First-principles data

Task: estimate the B3LYP-D4/C-PCM with no outer waters result for the dication [Fe(NH2O)(H2O)5]²⁺ in water (octahedral, sextet, ligand bound by 1 O on N; ligand, in any protonation state: hydroxylamine) (remark: a ligand is largely a radical, so the oxidation state is only formal).
Answer: bond length from Fe to the ligand's O on N 2.105 Å, shortest bond length from Fe to water 2.129 Å and longest bond length from Fe to water 2.153 Å